Simulation summary

Within r2SCAN+rVV10, a surface N atom (bonded to 3 Al, and to Si of the adsorbate; 0.2 Å above the adsorbate-free surface's top heavy atom) beside reacted SiCl4 (split into Cl3Si (on Al and N) and Cl (on Al)) on clean (101̄0) surface of AlN (coverage 1.08 per nm²) (remark: other products may be lower) is found to have a shortest N-Al bond distance of 1.99 Å, a largest bond length d(N–Al) of 2.00 Å and a N–Si bond length to the adsorbate of 1.71 Å.